Computed values

formula & symmetry & system & method & remark & result \\
\hline
gas-phase dissociation ZnH(OtBu) → ZnH + OtBu & - & - & ωB97M-V//ωB97X-D3(BJ) & not checked against measurements & bond dissociation energy D_0 3.80 eV \\
W2N & I41/amd & randomly placed W vacancies, 6.2 per 100 lattice sites, or 9% of the W sites & PBEsol & - & typical N–N nearest-neighbor distance 2.81 Å; typical shortest N–W distance for each N atom 2.07 Å; typical W–W nearest-neighbor distance 2.70 Å \\
gaseous CS & - & name: carbon monosulfide & PBE0-D3(BJ)//ωB97X-D3(BJ) & - & IP_vert 11.33 eV; adiabatic ionization energy 11.28 eV \\
beta-Si3N4 & P63/m & P on Si's site next to interstitial H, net spin 0 μB at charge +2 and 1 μB at charge +1, in a metastable form at charge +1 & HSE06 & one charge is never the lowest (negative U); the pair isn't bound at some charges; such energies were too low in their lab check & vertical photoionization energy for electron emission from charge state +1 3.52 eV; vertical PL energy, valence band hole captured by the defect at q = +1 2.24 eV \\
CO on Al/Sc-terminated Al$_3$Sc(111) & - & - & RPBE//rev-vdW-DF2 & the same calculation in rev-vdW-DF2 missed its lab check; some starts fell apart, so it may be short-lived & binding energy to the surface (negative if bound) -0.79 eV; formation energy w.r.t. CH$_4$(g) + H$_2$O(g) + H$_2$(g) 1.93 eV \\
fluorinated β-Ga2O3(010), with 11.6 F per nm² & - & ligand transfer F* + AlCl(CH3)2 → Cl* + AlF(CH3)2, which hands Cl to a top Ga atom (originally bonded to 3 F and 2 O; already with 1 Cl in place of as many F), 1.37 nm² cell & transition-state theory on r2SCAN+rVV10 & this method missed its lab check on barriers; a higher saddle may lie on the way; the products lie above the transition state; the surface is metastable, as it has a lower form & log10(k/s⁻¹) from the adsorbed state at 150 °C 6.8; log10(k/s⁻¹) from the adsorbed state at 250 °C 7.9; log10(k/s⁻¹) from the adsorbed state at 350 °C 8.7 \\
gaseous NiH(OH)Cl2 & - & - & ωB97M-V//ωB97X-D3(BJ) & spin-contaminated; a species has a lower, rearranged form & multiplicity of the most stable spin state 1 \\
a-SiO$_2$ after densification & - & reaction Si-O + HF → Si-F + H-O of one molecule with one Si-O bond, single reaction site picked for a low TS: breaking bond 1.65 Å, first shell of attacked Si 4 O, first shell of leaving O 2 Si, angle at leaving atom 123° & r2SCAN+rVV10 & barely checked against measurements; the glass is a bond-switching model; probably about 0.2 eV too low, to judge by coupled cluster on molecules & relative TS energy ΔE$_{TS}$ (w.r.t. the gas-phase reactant and guest-free glass) 0.24 eV; activation energy relative to the molecule's lowest-energy state next to the bond 0.58 eV \\